compound & space group & functional & computed band gap [eV] \\
\hline
SrCaAgSb & F-43m & DFT-HSE06 & 0.19 \\
monoclinic C$_{18}$H$_{18}$O$_{5}$ & C2, No. 5 & DFT-HSE06 & 3.79 \\
triclinic C$_{12}$H$_{20}$OS$_{4}$ & P$\bar{1}$, No. 2 & r2SCAN+rVV10 & 2.94 \\
Rb3K4AgF8 & C2/m & DFT-r2SCAN & 3.78 \\